Calculated properties

We ran PBEsol+U on TiSnO4 (I-4m2) and found that its static εr is 17.9.
We ran PBEsol on Sr6ZrO8 (Fm-3m) and found that its static εr is 15.1.
We ran r2SCAN on Cs3RbPd2Te4 (C2) (at 2 GPa) (remark: doubtful) and found that its static εr is 9.0.
When Cs2NaIrCl6 (Fm-3m) (-0.8% uniaxial strain along [110]) is calculated with PBEsol, the static εr is 7.0.
We ran r2SCAN+D3(BJ)-ATM on Zn3BiI3 (Pm) (remark: doubtful) and found that its static εr is 10.2.
We ran PBEsol on Cd2MgSeTe2 (Imm2) (remark: doubtful) and found that its static εr is 10.2.
We ran PBEsol on wurtzite-stannite Cu2CdSiS4 (+1.5% uniaxial strain along [010]) (remark: doubtful) and found that its static εr is 10.1.
We ran r2SCAN on K2NaIrH6 (Fm-3m) (-0.8% biaxial strain in the (110) plane) and found that its static εr is 7.7.